Simulation summary

We ran PBEsol on Cd₂Ba (P6/mmm) and found that its softest optical mode frequency at q = 0 (negative if unstable) is 74.08 1/cm. When Al₂WNb₃C₂ (P3m1) is calculated with PBEsol, the softest optical mode frequency at q = 0 (negative if unstable) is 77.35 1/cm. When CrNiGe (P63/mmc) is calculated with PET-OMat-S (machine-learned potential) (remark: not the ground state), the softest optical mode frequency at q = 0 (negative if unstable) is 55.33 1/cm. When YPo (P63/mmc) is calculated with rev-vdW-DF2, the softest optical mode frequency at q = 0 (negative if unstable) is 76.01 1/cm. We ran rev-vdW-DF2 on ScSeF (C2/m) and found that its softest optical mode frequency at q = 0 (negative if unstable) is 86.01 1/cm. We ran PET-OMat-S (machine-learned potential) on Ni₁₂CoFe₃ (P4/mmm) and found that its softest optical mode frequency at q = 0 (negative if unstable) is 87.43 1/cm. We ran PET-MAD-S 1.6 (machine-learned potential) on Y2TeS (R-3m) and found that its softest optical mode frequency at q = 0 (negative if unstable) is 118.5 1/cm. When C₁₀H₆As₄Se₄ (Fmmm) is calculated with rVV10, the softest optical mode frequency at q = 0 (negative if unstable) is -49.73 1/cm. We ran PBEsol on GaNiCo₂ (P4/mmm) and found that its softest optical mode frequency at q = 0 (negative if unstable) is 164.7 1/cm. When C₄H₄I₂CdN₂ (C2/c) is calculated with rVV10, the softest optical mode frequency at q = 0 (negative if unstable) is 23.40 1/cm. We ran LDA on ScSeTe (P1̄) and found that its softest optical mode frequency at q = 0 (negative if unstable) is 57.21 1/cm. When HfOS (P213) (+3% uniaxial strain along [001], other dimensions held) is calculated with PBEsol, the softest optical mode frequency at q = 0 (negative if unstable) is 99.01 1/cm, the direction-averaged optical dielectric constant is 7.253 and the direction-averaged n(0) is 2.693. When CuBiO2 (P21/m) is calculated with PBEsol, the softest optical mode frequency at q = 0 (negative if unstable) is 65.29 1/cm. We ran PET-OMat-S+D3(BJ) (machine-learned potential) on gray As (R-3m) (+1.2% biaxial strain in the (0001) plane) and found that its softest optical mode frequency at q = 0 (negative if unstable) is 165.8 1/cm. We ran PBEsol on yttrium platinum borocarbide (I4/mmm) and found that its softest optical mode frequency at q = 0 (negative if unstable) is 64.22 1/cm. We ran MACE-MPA-0 (machine-learned potential) on CuK₇O₄ (Imm2) (remark: doubtful: it relaxed to a cell whose proportions differ from the given one's by over 8%) and found that its softest optical mode frequency at q = 0 (negative if unstable) is 17.61 1/cm. When Ni2Si (Fm-3m) (on the lattice of Pd2Si) is calculated with optB86b-vdW, the softest optical mode frequency at q = 0 (negative if unstable) is 137.8 1/cm. We ran PET-OMat-S (machine-learned potential) on GaAg₃Te₄ (I4̄2m) and found that its softest optical mode frequency at q = 0 (negative if unstable) is 32.35 1/cm. When C₁₂H₁₀Cl₂CdN₂O₄ (P1̄) is calculated with rVV10, the softest optical mode frequency at q = 0 (negative if unstable) is 24.43 1/cm. We ran SevenNet-l3i5 (machine-learned potential) on Ni₂CoTa (Pmmn) and found that its softest optical mode frequency at q = 0 (negative if unstable) is 88.97 1/cm. When YZnIn2 (P4/nmm) is calculated with PET-OMAD-S (machine-learned potential), the softest optical mode frequency at q = 0 (negative if unstable) is 44.69 1/cm. We ran r2SCAN on ordered CdSe₀.₅Te₀.₅ (P4̄m2) (+3% uniaxial strain along [100], other dimensions held) and found that its softest optical mode frequency at q = 0 (negative if unstable) is 39.98 1/cm. We ran MACE-MPA-0 (machine-learned potential) on YSb₂O₄Cl (P4/mmm) and found that its softest optical mode frequency at q = 0 (negative if unstable) is 68.72 1/cm. When Fe₂La₃Ge₂ (Immm) is calculated with HSE06, the softest optical mode frequency at q = 0 (negative if unstable) is 68.28 1/cm. When ordered In₀.₅Al₀.₅P₀.₅Sb₀.₅ (P2₁/m) is calculated with HSE06, the softest optical mode frequency at q = 0 (negative if unstable) is 27.15 1/cm. We ran SevenNet-0 (machine-learned potential) on HfLaSbO₆ (P312) and found that its softest optical mode frequency at q = 0 (negative if unstable) is 100.1 1/cm. We ran MACE-MPA-0 (machine-learned potential) on CoAuMnGe (F4̄3m) and found that its softest optical mode frequency at q = 0 (negative if unstable) is 84.45 1/cm. When Mg2Cu2BiSb (P-4m2) is calculated with SevenNet-0 (machine-learned potential), the softest optical mode frequency at q = 0 (negative if unstable) is 41.83 1/cm. We ran MACE-MPA-0 (machine-learned potential) on Cd3Pb5O8 (Cm) and found that its softest optical mode frequency at q = 0 (negative if unstable) is -38.36 1/cm. When MgPb₃S₄ (Cmmm) is calculated with PBEsol, the softest optical mode frequency at q = 0 (negative if unstable) is 38.08 1/cm, the threshold energy for strong absorption (10 per micrometer) is 1.762 eV, the power reflection coefficient at 589 nm is 43.49 %, the real refractive index (589 nm) is 4.672, the real refractive index (193 nm) is 1.192 and the extinction coefficient at 193 nm is 1.636. When SnTiSe₄O₁₂ (P1̄) is calculated with MACE-MPA-0 (machine-learned potential), the softest optical mode frequency at q = 0 (negative if unstable) is 31.75 1/cm. When ordered In₀.₃₇₅Ga₀.₅Al₀.₁₂₅Sb (Pm) is calculated with PET-OMAD-S (machine-learned potential), the softest optical mode frequency at q = 0 (negative if unstable) is 24.88 1/cm.